Calculated properties

TaNbGe2 (space group P4/mmm, no. 123) was studied in SCAN, where its theoretical band gap equals 0.0 eV.

KLaSn2O6 (space group P4/mmm) was studied in vdW-DF-cx, where its theoretical band gap equals 1.3 eV.